{"formula": "RbF(100) (Fm-3m)/Rb2HgO2(001) (I4/mmm) stack", "xc": "r2SCAN+rVV10", "work of separation [J/m²]": 0.569, "shortest distance across [Å]": 2.68, "interface dipole [eV]": 1.07}
{"formula": "PtCoO2(0001) (R-3m)/Cu(111) (Fm-3m) stack", "xc": "r2SCAN+rVV10", "work of separation [J/m²]": 4.94, "shortest distance across [Å]": 2.39, "contact potential [eV]": 0.210}
{"formula": "SrZn2As2(0001) (P-3m1)/ZnS(0001)A (P6_3mc) [4H polytype] stack", "xc": "r2SCAN+rVV10", "work of separation [J/m²]": 0.827, "shortest distance across [Å]": 2.31, "interface dipole [eV]": -0.565}
{"formula": "MnO(100) (Fm-3m)/TiO2(100) (P4_2/mnm) stack, fit 2", "xc": "r2SCAN+rVV10", "work of separation [J/m²]": 1.05, "shortest distance across [Å]": 2.07, "interface dipole [eV]": -1.78}